At the r²SCAN+rVV10//rev-vdW-DF2 level, the reaction MoCp(CO)2(NO)* → MoCp(CO)2* + NO* on Mo(321) precovered with 6.6 CO per nm² (A = 1.67 nm²) (remark: the same calculation in rev-vdW-DF2 missed its lab check on clean surfaces' barriers; the saddle has no imaginary mode on a rigid slab; the layer rearranges into a higher form than its reference, and a lower one may exist; the clean surface's value is doubtful) shows an E$_{TS}$(covered) − E$_{TS}$(clean), both relative to the gas phase of 1.88 eV.
According to optB88-vdW//rev-vdW-DF2, the surface step Ni(CH$_2$CHCH$_2$)$_2$* → Ni(CH$_2$CHCH$_2$)(CH$_2$CHCH)* + H* on the Ni termination of δ-Ni$_2$Si(100) (cell axes b < a < c) covered beforehand with 6.7 CH$_3$ per nm² (A = 1.05 nm²) (remark: the same calculation in rev-vdW-DF2 missed its lab check on clean surfaces' barriers; the surface itself rearranges; the layer rearranges into a higher form than its reference, and a lower one may exist; getting through the layer probably has a higher barrier; it binds differently on the clean surface) has an E$_{TS}$(covered) − E$_{TS}$(clean), both relative to the gas phase of 2.30 eV.
At the r²SCAN+rVV10//rev-vdW-DF2 level, the reaction Ti(N(CH3)2)3(Cp)* → Ti(N(CH3)2)2(Cp)* + N(CH3)2* on Si-terminated C54-TiSi2(111) precovered with 3.3 N(CH3)2 per nm² (A = 1.82 nm²) (remark: the same calculation in rev-vdW-DF2 missed its lab check on clean surfaces' barriers; it binds differently on the clean surface) shows an E$_{TS}$(covered) − E$_{TS}$(clean), both relative to the gas phase of 1.68 eV.
At the rev-vdW-DF2 level, the reaction Si2H6* + Br* → SiH3SiH2* + HBr* on Si-terminated tetragonal MoSi2(112) precovered with 6.5 Br per nm² (1.24 nm² cell) (remark: this method missed its lab check on clean surfaces' barriers; the layer has a lower arrangement that the search missed; the barrier may be too high, as the path starts above the reactants' lowest state; the surface itself rearranges; the layer rearranges into a higher form than its reference, and a lower one may exist) shows an E$_{TS}$(covered) − E$_{TS}$(clean), both relative to the gas phase of 1.43 eV.
At the optB88-vdW//rev-vdW-DF2 level, the reaction Ni(tmeda)Cl2* → NiCl2* + tmeda* on Al/Ni-terminated NiAl(110) precovered with 11.0 H per nm² (1.64 nm² cell, tmeda: tetramethylethylenediamine) (remark: the same calculation in rev-vdW-DF2 missed its lab check on clean surfaces' barriers; the clean surface's value is doubtful; only an estimate, as no saddle converged; it binds differently on the clean surface) shows an E$_{TS}$(covered) − E$_{TS}$(clean), both relative to the gas phase of -0.10 eV.
At the r²SCAN+rVV10//rev-vdW-DF2 level, Cl-precovered Ru(0001) (6.9 × 10¹⁴ Cl cm⁻²): H$_2$* → 2 H* (A = 1.02 nm²) (remark: the same calculation in rev-vdW-DF2 missed its lab check on clean surfaces' barriers; it binds differently on the clean surface; the top lies below the separated reactants or products) shows an E$_{TS}$(covered) − E$_{TS}$(clean), both relative to the gas phase of 0.56 eV.
At the rev-vdW-DF2 level, the transfer of one oxygen atom from N$_2$O* to the surface, leaving N$_2$*, on Ir(111) initially covered with 1.9 Cp rings/nm² (A = 1.61 nm²) (remark: this method missed its lab check on clean surfaces' barriers; the layer has a lower arrangement that the search missed; counts from the reactant's rearranged layer; the top may be too high, as its layer is in a higher form than the reactant's; the clean surface's cell may differ in width) shows an E$_{TS}$(covered) − E$_{TS}$(clean), both relative to the gas phase of -0.19 eV.
According to rev-vdW-DF2, the reaction Cu(P(CH3)3)(acac)* → Cu(acac)* + P(CH3)3* on Al-terminated θ-CuAl2(001) precovered with 15.9 Al per nm² (1.83 nm² cell, acac: acetylacetonate) (remark: this method missed its lab check on clean surfaces' barriers; the clean surface was searched harder than the layer; it binds differently on the clean surface; the clean surface's value is doubtful) has an E$_{TS}$(covered) − E$_{TS}$(clean), both relative to the gas phase of 0.63 eV.